## TlPb (space group #166)
DFT-PBE results
density: 10.84 g/cm³
mean distance to the nearest neighbour: 3.538 Å
lattice constant a: 3.553 Å
lattice constant c: 17.30 Å
mean distance from the Tl site to its 12 nearest neighbours: 3.545 Å

## B2NAs (space group #156)
DFT-PBEsol results
density: 4.750 g/cm³
mean distance to the nearest neighbour: 1.720 Å
lattice constant a: 2.986 Å
lattice constant c: 5.005 Å
mean distance from the As site to its 4 nearest neighbours: 1.969 Å

## Cd2Zn3Se2Te3 (space group Cm)
DFT-r2SCAN results
density: 5.589 g/cm³
mean distance to the nearest neighbour: 2.561 Å
lattice constant a: 14.32 Å
lattice constant b: 4.317 Å
lattice constant c: 10.59 Å
β of the conventional cell: 119.2 °

## rhombohedral Bi2Te3 (space group R-3m)
r²SCAN+D3(BJ) results
density: 7.604 g/cm³
mean distance to the nearest neighbour: 3.099 Å
lattice constant a: 4.395 Å
lattice constant c: 31.37 Å
mean distance from the Bi site to its 6 nearest neighbours: 3.158 Å
experimental value: density = 7.859 g/cm³ (hexagonal, 298 K), a = 4.38 Å (trigonal)